Calculated properties

formula & space group & system & theory & result \\
\hline
Ga3PNSb & Cm, #8 & - & MACE-MPA-0 (machine-learned potential) & V/N 20 Å3/atom \\
GeHg2SnO5 & P3m1, #156 & at 3 GPa & r2SCAN+D3(BJ) & unit-cell edge length a 3.039 Å; lattice parameter c 15.40 Å; mass per unit volume 9.067 g/cm³; average distance from each atom to its closest neighbor 2.140 Å; smallest first-neighbour distance of oxygen 1.967 Å; longest O bond length in the first coordination shell 2.403 Å \\